Calculated properties

Compound  Symmetry  System  Functional  Remark  Result  lab value
Si2BP  Pmm2  -  DFT (r2SCAN)  -  total magnetic moment per atom 0.00 μB per atom  -
chalcopyrite BeSnAs₂  -  (213) surface  DFT (r2SCAN)  may be polar  surface energy 0.96 J m-2  -
scheelite SrWO4  I41/a  -  r2SCAN+U  -  theoretical density 6.33 g/cm^3; ΔE vs. competing phases -115 meV per atom  density = 6.354 g/cm³ (scheelite)
Ca10Si3O12(SO4)3F2  Pm  -  diffusion Monte Carlo on cohesion (with LDA's fixed nodes, against r2SCAN)  -  DMC correction to the cohesive energy -0.07 eV/atom  -
tetragonal SrCoN  P4₂/mmc, no. 131  (101) surface  DFT (r2SCAN)  -  surface energy 1.14 J m-2  -
tetragonal In₃AlP₄  I4̄2m, no. 121  light: 638, lifetime: 1, gap: HSE06, bands: semilocal  a photovoltaic cell's simulation (drift-diffusion, with HSE06's gap and AMSET on r2SCAN's bands)  -  η_PV (638 nm laser illumination) 0.00 %  -
tetragonal TbMnO₄  I4₁/amd, no. 141  -  r2SCAN+U  -  bulk modulus K 139 GPa  -
cubic TaRuBe₄  F4̄3m, no. 216  -  DFT (r2SCAN)  -  theoretical density 8.59 g/cm^3; ΔE vs. competing phases -59 meV per atom; energy of cohesion 5.36 eV/atom; D(E_F) 0.27 per eV per atom  -